optB88-vdW gives the (1 0 0) tetragonal Ta8V surface in I4/mmm (9.7-Å-thick slab) a work function of 4.05 eV.
PET-OMat-S (machine-learned potential) predicts that Al substituting for In in HfAuIn in P-6m2 (1 in 12) has a substitution energy of -0.78 eV.
r²SCAN+rVV10 predicts that a free-standing 2D crystal of trigonal Mg2Al2S2Se3 in P-3m1 (1 ML) has an ionization potential of 5.05 eV.
WC predicts that the (10-11) trigonal CaAg2S2 surface in P-3m1 (9.5-Å-thick slab) has an electron affinity of 3.68 eV.